Ga₂AlP₂Sb in P3m1, no. 156; PBE0; calculated bandgap: 1.08 eV
SnPbHf₂O₆ in Amm2, no. 38, (010) in-plane biaxial strain of +2%, no out-of-plane cell relaxation; HSE06@PBE; calculated bandgap: 3.33 eV
Ga₄PAs₂Sb in Pmm2, no. 25; HSE06 (remark: doubtful: the step to a band edge, which was taken from another method's bands, may not hold here); calculated bandgap: 1.05 eV
Pb₂ZrNbO₆ in P4mm, no. 99, ε_biax = -1.2% in the (001) plane; r2SCAN+rVV10; calculated bandgap: 0.00 eV